{"compound": "FePt2Zn", "space_group": "P4/mmm", "system": "+2.4% biaxial strain in the (001) plane", "method": "SOGGA", "mean in-plane stress σ∥ (positive = tensile) [GPa]": 5.700}
{"compound": "CoPt7", "space_group": "Fm-3m", "system": "(001)-plane biaxial strain: +2%", "method": "DFT (PBEsol)", "mean in-plane stress σ∥ (positive = tensile) [GPa]": 5.520}